DFT results

Task: estimate the r2SCAN+rVV10 result for Sr₂SnGeTe₄ (#10).
Answer: hole mass (at 2° from [101]) 0.75 m_e, hole mass (along b) 0.83 m_e and hole mass (at 2° from [10−1]) 1.8 m_e

Task: estimate the r²SCAN result for NaGaPH (#156).
Answer: hole mass (in the ab plane) 0.36 m_e and hole mass (along c) 42 m_e